DFT results

r2SCAN with independent particles and HSE06's gap predicts that InGa2AlO6 (space group C2/c) has an Abbe's number of 39.7, a spread in the absorption edge across light polarizations of 0.62 eV, an ion-clamped dielectric constant within the independent-particle approximation (IPA) of 3.40, a theoretical maximum solar cell efficiency for a film 500 nm thick of 0.1 % and an absorption coefficient at 589 nm of 0.00 per μm.
In the lab, HfN (Fm-3m) shows a superconducting temperature of 8.8 K (B1 (NaCl)). isotropic Eliashberg theory in r2SCAN predicts that rock salt hafnium(III) nitride has a Tc (isotropic Migdal–Eliashberg) of 13.1 K.
DFT-r2SCAN predicts that the low-temperature lithium orthoarsenate (120) surface has a γ_surf of 0.6 J m-2.
DFT-r2SCAN gives CaNiSi3 (space group I4mm) a ρ of 3.82 g/cm³, an E_compound − E_competing phases of 13 meV/atom, a cohesive energy per atom of 4.64 eV atom⁻¹ and a density of states at the Fermi energy of 0.27 per eV per atom.
r2SCAN+rVV10 gives KAu3In4 (space group P4/mmm) a ρ of 9.20 g/cm³, an E_compound − E_competing phases of 26 meV/atom, a cohesive energy per atom of 3.17 eV atom⁻¹ and a density of states at the Fermi energy of 0.39 per eV per atom.
the Bethe-Salpeter equation for an X-ray absorption spectrum (on r2SCAN's bands) gives AsN9 (space group P21/c) (element: N, site: N2) (remark: at one of N's 9 sites) a N K-edge XANES first-peak cross section (BSE) of 2.38 Mb.
Boltzmann equation in the hybrid HSE06 gives Mg2NiNb2O8 (space group C2/c) (temperature: 300) a mean frequency-normalised phonon linewidth at 300 K from HSE06 Boltzmann transport of 1.90 % and a proportion of lattice thermal conductivity due to interband phonon tunnelling at 300 K (Boltzmann transport, HSE06) of 12.00 %.
DFT-r2SCAN predicts that the (11-20) surface of HfTa2 (space group P63/mmc) has a work function of 3.6 eV.
In the lab, ThSiO4 (I41/amd) shows a formation enthalpy of -2117.5 kJ/mol (thorite, 298.15 K). DFT-r2SCAN predicts that α-thorium(IV) silicate has an enthalpy of formation of -3.6 eV atom⁻¹.
r2SCAN+rVV10 gives CuTi4Se8 (space group F-43m) a G of 28 GPa and a tensile modulus of 74 GPa.
r2SCAN+rVV10 predicts that zincospiroffite (Zn2Te3O8) has a G of 24 GPa and a tensile modulus of 64 GPa.
Experiment gives HfS2 (P-3m1) a band gap of 1.9 eV. G0W0@r2SCAN predicts that 1T-hafnium(IV) sulfide has an onset of fast impact ionization (II) by conduction electrons in one-shot GW of 5.92 eV, a calculated G0W0 band gap used for the impact ionization rates of 2.21 eV, a G0W0 onset of fast hole-initiated impact ionisation of 4.1 eV and a one-shot GW lifetime of electrons 15 eV above the bottom of the conduction band of 0.57 fs.
DFT-PBEsol predicts that Bi6NbO12 (space group R-3) has an average volume per atom of 15 Å3/atom.
r2SCAN, with independent particles gives CsBaBi2 (space group Pmmm) an extinction coefficient κ of the film at a wavelength of 365 nm of 1.58 and a thin-film refractive index (n) at λ = 365 nm of 2.60.
DFT-r2SCAN predicts that TiMoB2 (space group Amm2) has an enthalpy of formation of -0.9 eV atom⁻¹.
DFT-r2SCAN predicts that CsPt2S3 (space group R-3m) has a lattice contribution to the thermal conductivity along a at 300 K (Boltzmann transport, r2SCAN functional) of 3.74 W/(m K), a b-axis lattice thermal conductivity at 300 K from the Boltzmann transport equation with r2SCAN of 3.74 W/(m K), a lattice thermal conductivity along [001] at 300 K obtained by solving the BTE with r2SCAN force constants of 0.50 W/(m K), a phonon MFP at 50% of cumulative κL at 300 K from the Boltzmann transport equation with r2SCAN of 17.8 nm, an average LTC at 300 K excluding isotope scattering, from r2SCAN Boltzmann transport calculations of 2.70 W/(m K) and a four-phonon scattering rate of heat-carrying phonons normalized to their total rate at 300 K (Boltzmann equation, r2SCAN functional) of 13.8 %.
DFT-r2SCAN predicts that the Nb5Bi (101) surface (space group P42/mmc) has a γ_surf of 1.9 J m-2.
DFT-HSE06 predicts that AgMg2GaTe4 (space group I-4) has a calculated direct band gap of 1.93 eV, a ρ of 4.73 g/cm³ and an E_compound − E_competing phases of 18 meV/atom.
DFT-r2SCAN predicts that Y5BS4 (space group C2/m) has a reflectivity at 58.4 nm (TDDFT) of 3.78 %, a reflectivity at 30.4 nm (TDDFT) of 1.82 %, a TDDFT absorption depth at 58.4 nm of 24.9 nm and a TDDFT absorption depth at 30.4 nm of 17.8 nm.
strained cells' levels (r2SCAN, without spin-orbit coupling) gives half-Heusler LiGaSi a conduction-band deformation potential of 3.5 eV.
vdW-DF-cx predicts that ZrSb (space group Cmcm) has a net spin moment of 0.0 Bohr magnetons per atom.
DFT-r2SCAN gives PaZrTc2 (space group Fm-3m) a bulk elastic modulus of 170 GPa.
isotropic Eliashberg theory in r2SCAN gives HfNbC2 (space group R-3m) a Tc (isotropic Migdal–Eliashberg) of 6.1 K.
an independent-particle absorption spectrum (r2SCAN, shifted to HSE06's gap) predicts that Cd3ZnTe4 (space group I-42m) has a calculated absorption onset relative to the band gap of 0.04 eV, a Δn at 589 nm of 0.002 and an index of refraction at 589 nm of 3.02.